First-principles data

With r2SCAN with HSE06 band edges, we obtain for a NiSi2/Si (001) Schottky contact, with Ga segregated at the interface (remark: this method failed its lab check) an electron barrier of 0.35 eV and a hole barrier of 0.77 eV.
Calculations on a Tl/CdS (10-10) Schottky contact with r2SCAN with HSE06 band edges (remark: this method failed a lab check: a barrier's change between two contacts on one III–V crystal; this method failed a lab check: a barrier's change between two nitrides or other such compounds on Si or Ge) yield an electron barrier of 0.60 eV and a hole barrier of 1.56 eV.
Calculations on a tetragonal MoO2 (100)/HgCdTe2 (100) [zincblende (110)] Schottky contact with r2SCAN+rVV10 with HSE06 band edges (remark: this method failed a lab check: a barrier's change between two metals on one substrate) yield an electron barrier of 0.60 eV and a hole barrier of -0.17 eV.
With r2SCAN with hybrid band edges, we obtain for amorphous Tb0.7P0.3O1.1N0.47 on GaN (remark: a learned potential made the glass; this method failed a lab check: barrier for electrons; 4f levels left out) an electron barrier of 2.038 eV.
With r2SCAN+rVV10 with HSE06 band edges, we obtain for a Mg (0001)/CuAlTe2 (110) Schottky contact (remark: this method failed a lab check: a barrier's change between two metals on one substrate) an electron barrier of 1.16 eV and a hole barrier of 0.95 eV.
Calculations on Fm-3m Cu(110) on F-43m AlSb(110) with r2SCAN+rVV10 with HSE06 band edges (remark: this method failed a lab check: a barrier's change between two metals on one substrate) yield an electron barrier of 0.88 eV and a hole barrier of 0.67 eV. Measurements on Cu on AlSb find a Schottky barrier for holes of 0.44 eV (p-type).
Calculations on Cmcm HfSi2(010) on P63mc AlN(11-20) with r2SCAN+rVV10 with HSE06 band edges (remark: this method failed a lab check: a barrier's change between two metals on one substrate) yield an electron barrier of 2.18 eV and a hole barrier of 3.46 eV.
Calculations on a La5Si3/Si (001) Schottky contact, with Li segregated at the interface with r2SCAN with HSE06 band edges (remark: this method failed its lab check) yield an electron barrier of 0.18 eV and a hole barrier of 0.94 eV.